Calculated properties

We ran r2SCAN+rVV10 on a free-standing Hf0.5Zr0.5O2 slab (parent phase: tetragonal P42/nmc, orientation: (110), cation layers: 6) (1 O replaced (2 F for each) per 26 Å² surface cell per side, layer-by-layer Hf/Zr ordering, indices of the 3.6 × 3.6 × 5.2 Å bulk cell) (remark: not checked against measurements; it may have no barrier to the lower form; only metastable) and found that its mean bond length in cation layer 1 (counted from the face with the higher vacuum level) is 2.095 Å, its mean bond length in cation layer 2 (counted from the face with the higher vacuum level) is 2.166 Å, its mean bond length in cation layer 3 (counted from the face with the higher vacuum level) is 2.148 Å, its mean bond length in cation layer 4 (counted from the face with the higher vacuum level) is 2.151 Å, its mean bond length in cation layer 5 (counted from the face with the higher vacuum level) is 2.168 Å and its mean bond length in cation layer 6 (counted from the face with the higher vacuum level) is 2.099 Å.
We ran ωB97M-V//ωB97X-D3(BJ) on gaseous PHMe2 (name: dimethylphosphine) and found that its vertical ionization energy is 9.01 eV.
When the point defect Sc(Al) in ScAl2 (space group Fd-3m) is calculated with r2SCAN + dilute-defect thermodynamics with r2SCAN vibrations (remark: not checked against measurements), the log10 of the equilibrium concentration per lattice site at 400 °C (stoichiometric crystal) is -10.9, the log10 of the equilibrium concentration per lattice site at 400 °C (0.2 at.% excess Al) is -19.0 and the log10 of the equilibrium concentration per lattice site at 400 °C (0.2 at.% excess Sc) is -2.7.
We ran RPBE//rev-vdW-DF2 on the O-transfer step from adsorbed CCHCHC(C)O to the Rh(211) surface, CCHCHC(C)O* → CCHCHCC* + O* (remark: not checked against measurements) and found that its reaction energy (each species adsorbed separately) is 0.10 eV.
When one Ar atom in BSG oxide with a 4:15 B-to-Si atomic ratio (simulation cell Si30B8O72) is calculated with r2SCAN+rVV10 (remark: not checked against measurements; the glass is a bond-switching model), the solution energy at the lowest site (from the free gas, negative if bound, median over 5 cells) is -0.27 eV and the solution energy at the lowest site with zero-point energy (from the free gas, negative if bound, median over 5 cells) is -0.27 eV.
When the point defect Mo(i) in zinc-blende CdS (space group F-43m) (μ_i = μ_i(pure element) for every species) is calculated with r2SCAN with HSE06 band edges (remark: a lower state may be missing; an unsure finite-size correction; not checked against measurements), the formation energy with Fermi level in mid gap is 2.79 eV and the most stable charge with Fermi level in mid gap is 3 e.
We ran r2SCAN+rVV10 on the etch step (*O)2SiF2 + HBr(g) → (*O)SiBrF2 + *OH (HBr breaking the Si-O back bond; once the site has reacted with 1 HF) on a-SiO2 (4.1 OH/nm²) (attack on the 1.61 Å bond of the Si with pre-reaction bonds to F (1.57, 1.58 Å) and O (1.60, 1.61 Å), in a cell of 1.45 nm²) (remark: one patch of a glass that a learned potential made; one site of one small amorphous model; the surface is metastable, as it has a lower form) and found that its zero-point correction to the activation barrier (from the adsorbed state) is 0.02 eV, its zero-point correction to the transition-state energy (relative to the separated reactants) is 0.06 eV, its zero-point correction to the adsorption energy before reaction is 0.04 eV and its zero-point correction to the reaction energy (from the separated reactants to the product) is 0.12 eV.
When a 6-atom Mo cluster on Co(0001) (unreacted with the surface) is calculated with r2SCAN+rVV10 (remark: this method missed its lab check; a larger cell may hold a lower, longer shape; rests on an intact structure that is metastable against reacting with the surface), the energy of the heaped or upright form less the flat-lying form is 0.61 eV.
When the point defect Ni(Y) in cubic Y2O3 (most stable geometry for each charge state) is calculated with HSE06 (remark: the supercell may bias an open shell's anisotropy; not checked against measurements), the transition level above the valence band top at a hydrostatic volume change of -1.5% (+1/0) is 1.164 eV, the transition level above the valence band top at a hydrostatic volume change of +1.5% (+1/0) is 0.999 eV, the transition level above the valence band top at -2% biaxial strain in the (001) plane in the most favourable orientation (+1/0) is 1.103 eV, the transition level above the valence band top at +2% biaxial strain in the (001) plane in the most favourable orientation (+1/0) is 0.800 eV, the transition level above the valence band top at -1% strain under uniaxial stress along [110] in the most favourable orientation (+1/0) is 1.049 eV and the transition level above the valence band top at +1% strain under uniaxial stress along [110] in the most favourable orientation (+1/0) is 1.025 eV.
When F⁻-induced Si–O scission of Si(NH2)2(OH)-OSiH3 (SiON cluster model) in water (with 3 extra explicit water molecules and 1 M etchant, via an associative route) is calculated with PBE0-D3(BJ)/SMD//B3LYP-D4 (remark: this method missed its lab check), the Gibbs energy barrier at 25 °C (largest rise from the reactants or any minimum reached first) is 66.5 kJ/mol and the log10 of the Eyring rate per bond in s⁻¹ (25 °C, 1 mol/L of etchant) is 1.1.
When ZnP2 (space group P41212) is calculated with optB88-vdW//rev-vdW-DF2 (remark: not checked against measurements), the harmonic free energy of formation at 200 °C (from solid Zn and black phosphorus) is -0.248 eV/atom, the harmonic free energy of formation at 300 °C (from solid Zn and black phosphorus) is -0.244 eV/atom and the harmonic free energy of formation at 400 °C (from solid Zn and black phosphorus) is -0.239 eV/atom.
When MoI on Mo/N-terminated β-Mo2N(001) is calculated with rev-vdW-DF2, the net Bader charge on the adsorbate is -0.07 e, the work function change on adsorption (one adsorbate per 1.08 nm²) is -0.05 eV and the highest harmonic wavenumber of the adsorbate is 257 cm-1.
We ran r2SCAN on an O atom (bonded to 2 In, 1 Ga and 1 Zn; 3.86 Å from the defect) at an O vacancy holding two H (charge +2; as one H on metal and a hydroxyl; the missing O was bonded to 1 In, 1 Ga and 1 Zn; nearest metals Ga at 1.8 Å, In at 2.4 Å, Zn at 2.5 Å, Zn at 3.0 Å and Ga at 3.6 Å) in am-InGaZnO4 (remark: such values missed their lab check; a learned potential made the glass) and found that its quadrupole coupling C_Q of ¹⁷O is 2.48 MHz and its field-gradient asymmetry η is 0.66.
We ran transition-state theory on optB88-vdW//r2SCAN+rVV10 on the reaction [CH3O3S]* + HfCl4 → Cl* + [CH3O3S]HfCl3* at a full inhibitor layer of methanesulfonic acid (bound by MeSO3H → CH3SO3* + ½ H2; 5.7 per nm²) on bare Ru(0001) (1.57 nm² cell, gas at 10 Pa) (remark: not checked against measurements; from a constrained structure, not a true saddle; the top may be a constrained point on the way into the layer; with estimated vibrations) and found that its Arrhenius activation energy of the reaction from the adsorbed state (250 °C) is 1.48 eV, its log10 of the rate constant of the reaction from the adsorbed state in s⁻¹ (250 °C) is -1.6, its log10 of the reverse rate constant in s⁻¹ (250 °C) is 3.0 and its log10 of the forward rate per site in s⁻¹, ignoring the reverse reaction (250 °C) is -1.7.
We ran r2SCAN on a Ga atom (bonded to 5 O; 2.88 Å from the defect) at interstitial H (charge -1; as a hydroxyl; nearest metals Ga at 2.3 Å, In at 2.7 Å, Ga at 2.9 Å, In at 2.9 Å and Ga at 2.9 Å) in a-InGaZnO (In:Ga:Zn = 2:2:1) (remark: such values missed their lab check; a learned potential made the glass; metals trap two of the electrons, and in HSE06 such forms are almost never as stable as charge +1) and found that its quadrupole coupling C_Q of ⁷¹Ga is -19.7 MHz and its field-gradient asymmetry η is 0.65.
When antipolar orthorhombic (Pbca) Hf0.5Zr0.5O2 doped with 18.8 cat.% Dy, charge-compensated by oxygen vacancies on 4.69% of the O sites (σ = 0, single SQS configuration, Hf13Zr13Dy6O61) is calculated with HSE06 on r2SCAN+rVV10 geometries (remark: not checked against measurements; the polar phase is strongly distorted; a more distorted form of the stress-free polar phase is lower; the antipolar phase is strongly distorted; a more distorted form of the stress-free antipolar phase is lower), the energy relative to the polar Pca21 phase is -22.1 meV per formula unit.